Simulation summary

formula, space group, case, theory, ionization potential (IP) [eV]
Ga4SnO8, "C2/m, #12", (20-1) facet, DFT (r2SCAN), 8.06
SrCaLaTaO6, "P2_1, #4", (100) facet, DFT (r2SCAN), 5.64
Mg3B14C6N8, "P-3, #147", (0001) facet, DFT (r2SCAN), 5.67
Ba2IF3, "P4/nmm, #129", (001) facet, DFT (r2SCAN), 7.17
YWN3, "C2/c, #15", (110) facet, DFT (r2SCAN), 5.40
InGa5(OH)6F12, "P-3, #147", (01-12) facet, DFT (r2SCAN), 7.94
ZnBeTe2, "Pna2_1, #33", (010) facet, r2SCAN+rVV10, 5.45
MgHfN2, R-3m, (10-14) surface, DFT (r2SCAN), 4.21